Simulation summary

bare Si(100), with buckled dimers (p(2×2)), etch step (*Si)2(*SiBr)SiBr → the surface without it + SiBr2(g) (SiBr2 leaving, with its neighbour's Br; once the site has reacted with 1 Br2), 1.18 nm² cell | rev-vdW-DF2//r2SCAN+rVV10 (remark: r2SCAN+rVV10 missed its lab check on barriers; a higher saddle may lie on the way; for the first to leave a perfect terrace; it's only for a move to another site; the saddle covers only part of the step; the saddle may be that of another motion) | activation energy: 2.83 eV | reverse barrier height referenced to the adsorbed products: 0.37 eV | overall energy barrier, desorption included (largest energy rise from any state to any later state): 4.82 eV
amorphous InGaZnO_x (In/Ga/Zn molar ratio 1/3/2), O atom (of a hydroxyl; neighbours Zn at 2.04 Å (which has 4 O), In at 2.13 Å (5 O), Zn at 2.36 Å (5 O); H at 0.971 Å; 0.97 Å from the defect) at interstitial H (charge +1; as a hydroxyl; nearest metals Zn at 2.4 Å, Zn at 2.5 Å, In at 2.6 Å, Zn at 2.7 Å and Zn at 3.0 Å), 1 eV broadening, energy scale calibrated to ZnO's measured peak | r2SCAN with half a core hole (remark: not checked against measurements; a learned potential made the glass) | σ_peak (O K-edge absorption, 1st of 3 peaks): 1.29 Mb | oxygen K-edge photoabsorption cross section at peak 2 of 3: 1.04 Mb | O K-edge NEXAFS cross section at the 3rd of 3 maxima: 0.49 Mb
one Rh atom on defect-free freestanding single-layer InSe | r2SCAN+rVV10 (remark: not checked against measurements) | cross-layer diffusion barrier from the global-minimum site: 1.96 eV
Al(CH3)2Cp adsorbed on Al/Ni-terminated NiAl(110) | rev-vdW-DF2 (remark: this method missed its lab check) | formation energy (against Al(CH3)2Cp(g)): -1.26 eV | formation energy with Al(s), CH4(g) and H2(g) as reference states: 5.78 eV
underdense amorphous InGaZnO4 of density 4.75 g/cm³, In atom (bonded to 5 O; 3.59 Å from the defect) at an O vacancy holding one H (charge +1; as H on metal; the missing O was bonded to 2 In and 1 Zn; nearest metals In at 1.7 Å, In at 2.4 Å, Ga at 3.1 Å, Zn at 3.3 Å and In at 3.6 Å) | r2SCAN (remark: such values missed their lab check, which had only other elements; a learned potential made the glass) | indium-115 quadrupolar coupling C_Q: 351 MHz | EFG tensor asymmetry: 0.24
(2×1)-reconstructed Ge(100) carrying one Cl on every dimer atom, etch step (*Ge)GeCl3 + *Ge-Cl → *Ge-*Ge + GeCl4(g), where the two that stay were already bonded before the step (GeCl4 leaving, with a neighbour's Cl; once the site has reacted with 2 Cl2), 1.28 nm² cell | RPBE//r2SCAN+rVV10 (remark: r2SCAN+rVV10 missed its lab check on barriers; includes a rearrangement after desorption; includes the strain of a crowded layer) | overall energy barrier, desorption included (largest energy rise from any state to any later state): 0.00 eV
(10-14) surface of CoCl2, reaction Co* + 2 Cl* + 2 pyridine(g) → Co vacancy + CoCl2(py)2(g) (py = pyridine) at a top Co atom (originally bonded to 5 Cl), 1.49 nm² cell | HSE06-D3(BJ)//r2SCAN+rVV10 (remark: not checked against measurements) | overall reaction energy per atom removed: 0.41 eV
(0001) face of ruthenium with 25% of its hcp hollows filled by oxygen in a 2×2 superstructure, C atom (in C8H13Pt; bonded to 3 C and Pt) of the adsorbed product of the step Pt(MeCp)Me3 → Pt(MeCp)Me2* + Me*, coverage 0.99 per nm² | r2SCAN ΔSCF on r2SCAN+rVV10 geometries (remark: its lab check passed, but had no case like this; the product may have lower forms) | C 1s core-level binding energy relative to EF (calibrated against one experimental peak): 284.80 eV
the gas-phase dissociative electron attachment e⁻ + SnCl3(SMe) → SnCl2(SMe)⁻ + Cl | B2GP-PLYP-D3(BJ)//ωB97X-D3(BJ) (remark: not checked against measurements) | thermodynamic energy threshold E_thr at 0 K: -0.13 eV
bare TiN(100), tetrakis(dimethylamido)molybdenum adsorbed on a full inhibitor layer of acetylacetone (enol) (bound by Hacac → C5H7O2* + ½ H2; 3.4 per nm²), less one molecule per cell,, 1.78 nm² cell | rev-vdW-DF2//r2SCAN+rVV10 (remark: not checked against measurements) | adsorption energy of the intact molecule, negative when bound: -0.45 eV
wurtzite-structure AlN with 41.7% of its cation sites occupied by Sc, (0001) film at -2% biaxial strain, one quasi-random Al28Sc20N48 cell, lowest unconstrained path found for polarization reversal in 48 formula units | r2SCAN (remark: not checked against measurements) | transition-state energy for polarization switching, relative to the initial polar state: 67.1 meV per formula unit
RhAl (space group Pm-3m), free-standing 1.89 nm thick (110) film, 9 atomic layers, 300 K, current along [1-10] | PBEsol on rescaled r2SCAN geometries (remark: not checked against measurements) | width-normalized ballistic conductance: 8.12 G₀/nm | Sharvin conductance per unit cross section GSh/A: 0.333 ×10¹⁵ S/m² | conductance per unit cross section relative to bulk in the ballistic limit: 0.787 | ratio of electrical conductivity to that of the bulk for a common constant relaxation time: 0.672